Simulation summary

The metal atom (of those within 4 Å) whose 1s level changes most at interstitial H (charge +1) in underdense amorphous InGaZnO4 of density 5.53 g/cm³ was studied in r2SCAN ΔSCF (remark: not checked against measurements; a learned potential made the glass; without the cell's charged background, about 0.2 eV higher per unit of positive charge; some sites aren't minima in HSE06; some sites include a lasting rearrangement of the glass), where its core-level Zn 2p binding-energy shift (relative to its element's mean in the defect-free film, mean over 11 sites where that is Zn) equals 0.30 eV, its core-level Zn 2p binding-energy shift (relative to its element's mean in the defect-free film, lowest of 11 sites where that is Zn) equals -0.25 eV and its core-level Zn 2p binding-energy shift (relative to its element's mean in the defect-free film, highest of 11 sites where that is Zn) equals 0.64 eV.
Within ωB97M-V//ωB97X-D3(BJ), the gas-phase DEA reaction MoH4 + e⁻ → MoH3 + H⁻ (remark: not checked against measurements) is found to have a thermochemical threshold energy at 0 K of 1.69 eV.
Within hybrid DFT (HSE06), a Sn substitutional on Hf in monoclinic hafnium(IV) oxide (minimum-energy configuration at every charge state) (remark: not checked against measurements) is found to have a change in formation energy at a hydrostatic volume change of -1.5% (charge 0) of 1 meV, a change in formation energy at a hydrostatic volume change of +1.5% (charge 0) of -4 meV, a change in formation energy at -2% biaxial strain in the (001) plane (charge 0) of -81 meV, a change in formation energy at +2% biaxial strain in the (001) plane (charge 0) of 48 meV, a change in formation energy at -1% strain under uniaxial stress along [100] (charge 0) of -2 meV and a change in formation energy at +1% strain under uniaxial stress along [100] (charge 0) of 2 meV.
gaseous GeO(OH) (name: hydroxooxogermanium) was studied in ωB97M-V//ωB97X-D3(BJ) (remark: spin-contaminated), where its Ge 4s share of the orbital emptied by vertical ionization equals 39 %, its Ge 4p share of the orbital emptied by vertical ionization equals 27 %, its O 2p share of the orbital emptied by vertical ionization equals 26 % and its root-mean-square radius of the orbital emptied by vertical ionization equals 1.6 Å.
Within RPBE on rescaled r2SCAN geometries, a freestanding 1.07 nm (001) film of titanium disilicide (space group Fddd, orthorhombic) (short axis a, long axis c, 5 layers of atoms, ordered F adsorption on the top surface only, areal density 5.1 at./nm², temperature 300 K, transport direction [1-10]) (remark: not checked against measurements) is found to have a ballistic conductance per width (Fermi level shifted by -0.2 eV) of 5.80 G₀/nm, a ballistic conductance per width (Fermi level shifted by -0.1 eV) of 4.85 G₀/nm, a ballistic conductance per width (Fermi level shifted by +0.1 eV) of 5.14 G₀/nm and a ballistic conductance per width (Fermi level shifted by +0.2 eV) of 6.23 G₀/nm.
Within RPBE on rescaled r2SCAN geometries, S trapped at a vacancy of Ni in NiAl (space group Pm-3m) (S next to 8 Al and 6 Ni, including the vacancy's formation, S taken from S2 gas, removed Ni referred to the pure element) (remark: not checked against measurements) is found to have a solution energy (without zero-point energy) of 2.03 eV and a solution energy (with zero-point energy from r2SCAN) of 2.04 eV.
A C atom (in C3H10N, which has no bond to the surface; bonded to 3 H and N) of reacted HNEtMe (turned into C3H10N (with H from the slab, with no bond to the surface)) on amorphous SiO2 surface at a coverage of 4.1 OH per nm² (adsorbed at an areal density of 0.69/nm²) was studied in HSE06 ΔSCF on r2SCAN+rVV10 geometries (remark: its lab check passed, but had no case like this; one small patch, and a learned potential made the glass; the surface is metastable, as it has a lower form; other products may be lower), where its core-level C 1s binding energy (from the vacuum level of the adsorbate-free surface, calibrated to one measured line) equals 292.44 eV.
H absorbed interstitially just under the (110) surface of Mo (H in its lowest-energy position at 2.15–4.3 Å depth, 1.8 atoms nm⁻²) was studied in BEEF-vdW on rescaled rev-vdW-DF2 geometries (remark: the same calculation in rev-vdW-DF2 missed its lab check on pure metals), where its absorption energy (H taken from gaseous ½ H2, negative if exothermic) equals 0.77 eV and its energy relative to H on the surface equals 1.33 eV.
the reaction star-C4* → CCC* + C* on Ni-terminated δ-Ni2Si(100) (axes b < a < c) (star-C4: three bare carbon atoms around a fourth) was studied in optB88-vdW//rev-vdW-DF2 (remark: not checked against measurements; the surface itself rearranges), where its reaction energy (each species adsorbed separately) equals -0.03 eV.
Within r2SCAN+rVV10, the band of the wag of CH2 bonded to C and N (3 modes per cell) at the reacting site after the step Si-H* + Hf(NEtMe)4 → Si-Hf(NEtMe)3* + HNEtMe on hydrogen-terminated silicon (111) with one hydrogen atom on every surface atom (cell area 1.2 nm²) (remark: the product may have lower forms) is found to have a share of the named motion in the band of 72 %.
Within PBE0-D3(BJ)//ωB97X-D3(BJ), the gas-phase dissociative ionization e⁻ + CoCp(NH3) → Co(NH3) + Cp⁺ + 2 e⁻ (remark: not checked against measurements; a ground state's spin is unsure) is found to have a thermochemical threshold energy at 0 K of 11.63 eV.
Within RPBE//rev-vdW-DF2, the reaction Al(N(CH3)2)2(EtCp)* → Al(N(CH3)2)(EtCp)* + N(CH3)2* on Al-terminated RuAl(100) is found to have an activation barrier from the adsorbed reactant of 0.68 eV and an energy of the transition state relative to the gas-phase reactant of -0.28 eV.
A vacant Si site in zincblende SiGe (space group F-43m, cubic) (ordered alloy, total magnetic moment 1 μB for q = +1 and 0 μB for q = 0) was studied in DFT (r2SCAN) (remark: the spin is unsure; such barriers missed their lab check, and real ones can be far lower), where its classical capture barrier from the configuration-coordinate curves (hole capture at charge 0) equals 0.03 eV.
The reaction HfCp(NMe2)3 → C11H22HfN3* + H* (by C-H scission; HfCp(NMe2)3 = (cyclopentadienyl)tris(dimethylamido)hafnium) at a full inhibitor layer of thiophene (bound by thiophene → C4H4S*; 2.7 per nm²), less one molecule per cell, on clean W(110) surface (1.48 nm² supercell, gas pressure 10 Pa) was studied in transition-state theory on rev-vdW-DF2//r2SCAN+rVV10 (remark: not checked against measurements; assumes that the H is carried off; from a constrained structure, not a true saddle; its electronic state is in doubt; the true top may be higher; with estimated vibrations), where its log10 of the net rate per site in s⁻¹, ignoring competing reactions (150 °C) equals 3.2, its log10 of the net rate per site in s⁻¹, ignoring competing reactions (250 °C) equals 1.3 and its log10 of the net rate per site in s⁻¹, ignoring competing reactions (350 °C) equals 0.0.
Within r2SCAN (VASP), Ga_Sc at the (111) APB in scandium trialuminide (space group Pm-3m, cubic) (displacement vector 1/2[1-10]) (remark: not checked against measurements; the reference site may not be converged) is found to have a segregation energy (on the site nearest the fault plane, negative if bound) of -0.811 eV and a change in the fault energy per 1% of sites (of the Sc sites, estimated for a dilute random solution) of -11.2 mJ/m².
a free pair of neutral silicon and phosphorus atoms (lowest electronic state found, head-on collision, vs. center-of-mass energy) was studied in scalar-relativistic MP2 (remark: not checked against measurements), where its distance of closest approach (at 1 eV) equals 1.556 Å, its distance of closest approach (at 3 eV) equals 1.497 Å, its distance of closest approach (at 10 eV) equals 1.361 Å, its distance of closest approach (at 30 eV) equals 1.155 Å, its distance of closest approach (at 100 eV) equals 0.855 Å and its distance of closest approach (at 300 eV) equals 0.615 Å.